First-principles data

| Crystal | Symmetry | Functional | Net magnetic moment [μB per atom] |
|---|---|---|---|
| Ti4V3 | P21/m | GGA-PBEsol | 0.0 |